First-principles data

Li$_2$InPb (space group Fm$\bar{3}$m, #225) by WC (remark: doubtful) -> electronic DOS in a window of about ±0.2 eV centered on the Fermi energy 0.373 states/eV per atom, Fermi-surface average of v$_F$ 11.06 10⁵ m/s
ditantalum pentoxide (space group C2/m, #12), -1.5% biaxial strain in the (001) plane, other dimensions held by DFT-LDA -> calculated VBM–CBM gap 2.06 eV [measured: unstrained Ta2O5 (phase not stated): band gap = 4.0 eV]
6H-SiC (space group P63mc), started as P63mc (form 2) by WC (remark: doubtful: it includes the strain energy of another functional's geometry) -> energy difference ΔE with respect to the zincblende phase -0.89 meV atom⁻¹
ordered YIn$_{0.5}$Ga$_{2.5}$ (space group I4/mmm, #139) by MACE-MPA-0 (machine-learned potential) -> arithmetic mean of the Voigt and Reuss shear moduli 37.51 GPa, VRH Young's modulus 93.75 GPa, single-crystal elastic constant C11 114.4 GPa, single-crystal elastic constant C12 26.49 GPa, single-crystal elastic constant C13 43.65 GPa, single-crystal elastic constant C33 106.0 GPa
magnesium monoxide, +2.4% biaxial strain in the (001) plane by GGA-PBEsol -> lowest optical-branch frequency at the BZ center (negative for an imaginary mode) 313.8 cm⁻¹, one-third of the trace of the high-frequency dielectric tensor 3.285, long-wavelength index of refraction (isotropic average) 1.813, double refraction (n$_e$ − n$_o$) -0.025 [measured: unstrained MgO (Fm-3m): electronic permittivity = 2.95 (table mostly at 300 K), refractive index = 1.73 (at 589 nm)]
bcc elemental antimony by WC (remark: doubtful: it includes the strain energy of another functional's geometry) -> structural energy difference relative to the I41/amd form 84.75 meV atom⁻¹
columbium by GGA-PBEsol -> bulk modulus 185 GPa [measured: bulk modulus = 171 GPa (bcc)]
LiZr$_2$S$_4$ (space group C2/m, #12), -1.2% biaxial strain in the (100) plane by r2SCAN meta-GGA -> average volume per atom 20.1 Å³ per atom
ordered Cd$_{0.5}$Zn$_{0.5}$S (space group P$\bar{4}$m2, #115), +0.5% biaxial strain in the (110) plane by GW (G₀W₀@PBE) -> calculated direct band gap 2.158 eV
ordered CdS$_{0.25}$Se$_{0.75}$ (space group Pmmm, #47) by GGA-PBEsol (remark: doubtful) -> electronic DOS in a window of about ±0.2 eV centered on the Fermi energy 0.159 states/eV per atom
B$_2$NP (space group Cm, #8), -1.2% uniaxial strain along [001] by HSE06 hybrid DFT -> calculated VBM–CBM gap 0.00 eV
MoSeTe (space group P$\bar{6}$m2, #187), +1.5% biaxial strain in the (0001) plane by DFT-LDA -> electron effective mass 0.66 m0
NiWO4 (space group P2/c), -3.6% uniaxial strain along [001] by PET-OMat-S (machine-learned potential) -> strain energy 10.22 meV atom⁻¹, longitudinal stress in uniaxial tension (+) or compression (−) -8.019 GPa
MnFeNi$_2$ (space group Pmmm, #47) by RPBE (remark: doubtful: it includes the strain energy of another functional's geometry) -> heat of formation -0.03 eV per atom
ordered Sc$_{0.25}$Al$_{0.75}$N (space group Pm$\bar{3}$m, #221), +3% uniaxial strain along [110] by GW (G₀W₀@PBE) -> calculated VBM–CBM gap 3.28 eV
RbCuAl$_2$O$_4$ (space group P$\bar{6}$m2, #187), at 9 GPa by GGA-PBEsol -> average volume per atom 11.0 Å³ per atom
Li$_3$Fe$_3$PdO$_8$ (space group R$\bar{3}$m, #166), -0.8% biaxial strain in the (0001) plane by revTPSS -> electronic DOS in a window of about ±0.4 eV centered on the Fermi energy 0.245 states/eV per atom, spin polarization near the Fermi level -6.53 %, largest local magnetic moment (spin contribution) 4.020 μB
GaTaAs$_2$Br$_2$ (space group Pm, #6) by DFT-LDA -> calculated direct band gap 0.772 eV
NaAlTe2 (space group P3m1) by SevenNet-0 (machine-learned potential) -> bulk modulus 18 GPa
Sr$_2$ScNbO$_6$ (space group P4/mmm, #123) by GGA-PBE -> density 4.986 g cm⁻³, nearest-neighbor distance averaged over all atoms 2.148 Å, length of lattice vector a 4.075 Å, lattice parameter c 8.203 Å, avg. NN distance at the Sr site (4 neighbors) 2.733 Å
CrTiMoN$_3$ (space group P3m1, #156), on the lattice of CrTiZrN3 by RPBE -> electronic DOS in a window of about ±0.2 eV centered on the Fermi energy 0.484 states/eV per atom, spin polarization near the Fermi level -8.33 %, largest local magnetic moment (spin contribution) 2.354 μB
vanadium(IV) selenide (space group P$\bar{3}$m1, #164), at 3 GPa by rev-vdW-DF2 -> average volume per atom 18.4 Å³ per atom
LaBiTi$_2$O$_6$ (space group R32, #155) by GGA-PBE -> density 7.206 g cm⁻³, nearest-neighbor distance averaged over all atoms 2.104 Å, length of lattice vector a 5.711 Å, lattice parameter c 13.21 Å, avg. NN distance at the Ti site (6 neighbors) 2.023 Å
Mg$_5$ZnS$_6$ (space group R3, #146) by r²SCAN+D4 -> calculated VBM–CBM gap 3.88 eV